r2SCAN+rVV10 predicts that Ti(0001) on a LiF(001) (rock salt structure) substrate has an interfacial separation of 2.44 Å.
r2SCAN+rVV10 gives Ir(001) on a BaO-terminated BaSnO₃(001) (cubic perovskite structure) substrate (remark: the interface didn't stay intact) an interfacial separation of 2.03 Å.
r2SCAN+rVV10 gives Ir(111) on a LaAlO₃(101̄0) (rhombohedral perovskite structure) substrate an interfacial separation of 1.98 Å.
r2SCAN+rVV10 gives Rh(001) on an AlN(101̄0) (wurtzite structure) substrate an interfacial separation of 1.94 Å.
r2SCAN+rVV10 gives Cu(001) on a CaO(110) (rock salt structure) substrate an interfacial separation of 2.27 Å.
r2SCAN+rVV10 predicts that Na(110) on a BaO-terminated BaTiO₃(001) (cubic perovskite structure) substrate has an interfacial separation of 2.84 Å.
r2SCAN+rVV10 predicts that Co(0001) on a ZnGa₂O₄(001) (spinel structure) substrate has an interfacial separation of 1.74 Å.
r2SCAN+rVV10 gives Ba(110) on a Sr-terminated SrHfO₃(101) (orthorhombic perovskite structure) substrate an interfacial separation of 2.63 Å.
r2SCAN+rVV10 gives Cr(110) on a ZrO₂(111) (baddeleyite structure) substrate an interfacial separation of 1.52 Å.
r2SCAN+rVV10 predicts that RuAl(110) on a MoSi₂(101) (molybdenum disilicide structure) substrate has an interfacial separation of 1.87 Å.
r2SCAN+rVV10 gives Fe(110) on a CaWO₄(001) (scheelite structure) substrate an interfacial separation of 1.63 Å.
r2SCAN+rVV10 gives Mo(110) on a SrO(001) (rock salt structure) substrate an interfacial separation of 2.44 Å.
r2SCAN+rVV10 gives In(101) on a ZnTiO₃(0001) (ilmenite structure) substrate an interfacial separation of 2.09 Å.
r2SCAN+rVV10 predicts that RuAl(110) on a MgAl₂O₄(001) (spinel structure) substrate has an interfacial separation of 2.26 Å.
r2SCAN+rVV10 predicts that TiN(001) on OsB2(110) (ruthenium diboride structure) has an interfacial separation of 1.69 Å.
r2SCAN+rVV10 predicts that Os(0001) on ZrO2(210) (polar orthorhombic hafnia structure) has an interfacial separation of 1.81 Å.
r2SCAN+rVV10 gives Nb(110) on LiGaO2(010) (β-NaFeO2 structure) an interfacial separation of 1.84 Å.
r2SCAN+rVV10 predicts that Ca(111) on HfO2(101) (tetragonal zirconia structure) has an interfacial separation of 2.05 Å.
r2SCAN+rVV10 predicts that Au(111) on a V₂O₅(001) (shcherbinaite structure) substrate has an interfacial separation of 2.12 Å.
r2SCAN+rVV10 gives Ca(111) on a MoN(0001) (δ-MoN structure) substrate an interfacial separation of 1.39 Å.
r2SCAN+rVV10 predicts that K(110) on a Ca-terminated CaZrO₃(010) (orthorhombic perovskite structure) substrate has an interfacial separation of 2.60 Å.
r2SCAN+rVV10 predicts that Pt(001) on a WSi₂(001) (molybdenum disilicide structure) substrate has an interfacial separation of 1.63 Å.
r2SCAN+rVV10 gives W(110) on a Li₂O(111) (antifluorite structure) substrate an interfacial separation of 2.73 Å.
r2SCAN+rVV10 predicts that Ag(111) on Al-ended LiAlO2(101) (γ-LiAlO2 structure) has an interfacial separation of 1.98 Å.
r2SCAN+rVV10 predicts that In(101) on C(111) (diamond structure) has an interfacial separation of 2.75 Å.
r2SCAN+rVV10 predicts that Mo(110) on a La₂SiO₅(1̄01) (X1 oxyorthosilicate structure) substrate has an interfacial separation of 1.71 Å.
r2SCAN+rVV10 gives Pt(001) on a GeO₂(110) (rutile structure) substrate an interfacial separation of 1.72 Å.
r2SCAN+rVV10 predicts that CuAu(101) on a SrMoO₄(112) (scheelite structure) substrate has an interfacial separation of 1.71 Å.
r2SCAN+rVV10 predicts that Li(110) on a Si₂N₂O(110) (sinoite structure) substrate has an interfacial separation of 1.28 Å.
r2SCAN+rVV10 gives Ag(001) on MgF2(100) (rutile structure) an interfacial separation of 2.56 Å.
r2SCAN+rVV10 predicts that Rh(001) on CoSi(001) (FeSi structure) has an interfacial separation of 1.66 Å.
r2SCAN+rVV10 gives Cu3Au(111) on SnO2(101) (rutile structure) an interfacial separation of 1.68 Å.